First-principles data

Q: What does PBEsol give for T2-V5B2Si ((100) in-plane biaxial strain of +1.6%)?
A: The density of states within about 0.4 eV of the Fermi energy is 0.482 states/eV per atom, the E_strain is 9.090 meV/atom and the average in-plane normal stress (+ tensile, − compressive) is 8.094 GPa.

Q: What does optB88-vdW give for Ir11Ni intermetallic [#187] (+2.4% [1-100] uniaxial strain)?
A: The density of states within about 0.4 eV of the Fermi energy is 1.352 states/eV per atom.

Q: What does PBE give for ZrTaNbN3 (zirconium tantalum niobium nitride) [#38] (-0.75% [100] uniaxial strain)?
A: The density of states within about 0.4 eV of the Fermi energy is 0.322 states/eV per atom.

Task: estimate the r2SCAN result for HfTi4S3Se7 [#156] ((0001) in-plane biaxial strain of +1.2%) (remark: doubtful).
Answer: density of states within about 0.4 eV of the Fermi energy 0.187 states/eV per atom

Q: What does PBEsol give for La2Ag17 intermetallic [#166] (same cell size and shape as La2Zn17)?
A: The density of states within about 0.4 eV of the Fermi energy is 0.432 states/eV per atom.

Q: What does r2SCAN give for Hf4Zr2C3N3 [#8]?
A: The density of states within about 0.4 eV of the Fermi energy is 0.217 states/eV per atom.

Task: estimate the LDA result for Sn3Si3C4Ge2 [#156] (remark: doubtful: the average over energy may be far from the value at the Fermi level itself, and can even change the other way).
Answer: density of states within about 0.4 eV of the Fermi energy 0.154 states/eV per atom

Q: What does RPBE give for BaAgFeAs2 (barium silver iron arsenide) [#22]?
A: The density of states within about 0.4 eV of the Fermi energy is 0.387 states/eV per atom and the max. atomic spin moment ms is 3.065 μB.

Q: What does PBE give for WGeSi [#8] (-1.6% [001] uniaxial strain)?
A: The density of states within about 0.4 eV of the Fermi energy is 0.191 states/eV per atom.

Task: estimate the PBE+D3(BJ) result for Au4CuAgSn6 intermetallic [#156] (+1.5% [0001] uniaxial strain).
Answer: density of states within about 0.4 eV of the Fermi energy 0.344 states/eV per atom

Task: estimate the PBE result for ZrSi6C4Ge3 [#160] (remark: doubtful).
Answer: density of states within about 0.4 eV of the Fermi energy 0.286 states/eV per atom

Task: estimate the r2SCAN+rVV10 result for GeSSe [Imma].
Answer: density of states within about 0.4 eV of the Fermi energy 0.179 states/eV per atom